Simulation summary

Within r2SCAN meta-GGA, Cs₂HfTe₃ (space group C2/c) is found to have a density ρ of 5.02 g/cm³, a formation energy with respect to competing phases of -23 meV atom⁻¹ and an E_coh of 3.67 eV/atom.

CaPaF₆ (space group P321) was studied in r2SCAN meta-GGA, where its density ρ equals 6.26 g/cm³, its formation energy with respect to competing phases equals 40 meV atom⁻¹ and its E_coh equals 5.85 eV/atom.

Within r2SCAN+rVV10, Be3N2 (space group Ia-3) is found to have a density ρ of 2.75 g/cm³, a formation energy with respect to competing phases of -1242 meV atom⁻¹ and an E_coh of 5.51 eV/atom. When Be3N2 (Ia-3) is measured, the density is 2.71 g/cm³ (cubic).

Within r2SCAN meta-GGA, Sr₃Pt₄Cd₇ (space group Immm) is found to have a density ρ of 9.29 g/cm³, a formation energy with respect to competing phases of 43 meV atom⁻¹, an E_coh of 3.10 eV/atom and a DOS at the Fermi level of 0.41 per eV per atom.

Within r2SCAN meta-GGA, Bi₂WO₆ (space group Aea2) is found to have a density ρ of 9.24 g/cm³, a formation energy with respect to competing phases of -44 meV atom⁻¹ and an E_coh of 5.11 eV/atom. When Bi2WO6 (Pca21) is measured, the density is 9.5 g/cm³.

Within DFT (PBEsol), La₄PdCu₃ (space group Pmm2) is found to have a density ρ of 7.37 g/cm³, a formation energy with respect to competing phases of 17 meV atom⁻¹ and a DOS at the Fermi level of 0.96 per eV per atom.

Within r2SCAN meta-GGA, UCoNi (space group Imma) is found to have a density ρ of 13.99 g/cm³, a formation energy with respect to competing phases of 55 meV atom⁻¹ and a DOS at the Fermi level of 0.88 per eV per atom.

Within r2SCAN meta-GGA, CaSb2Te4 (space group R-3m) is found to have a density ρ of 5.53 g/cm³, a formation energy with respect to competing phases of 36 meV atom⁻¹ and an E_coh of 2.93 eV/atom.

Ti5Co6In (space group Cmmm) was studied in r2SCAN meta-GGA, where its density ρ equals 7.21 g/cm³, its formation energy with respect to competing phases equals 3 meV atom⁻¹, its E_coh equals 4.89 eV/atom and its DOS at the Fermi level equals 0.36 per eV per atom.

Within r2SCAN+rVV10, KTl(CN)₄ (space group I4₁/a) is found to have a density ρ of 2.94 g/cm³, a formation energy with respect to competing phases of 516 meV atom⁻¹ and an E_coh of 4.99 eV/atom.

Within r2SCAN meta-GGA, WNi₂ (space group Immm) is found to have a density ρ of 13.79 g/cm³, a formation energy with respect to competing phases of 24 meV atom⁻¹, an E_coh of 5.79 eV/atom and a DOS at the Fermi level of 0.58 per eV per atom.

Mg₂Zr₄O (space group C2/m) was studied in r2SCAN meta-GGA, where its density ρ equals 5.14 g/cm³, its formation energy with respect to competing phases equals 111 meV atom⁻¹, its E_coh equals 4.90 eV/atom and its DOS at the Fermi level equals 0.79 per eV per atom.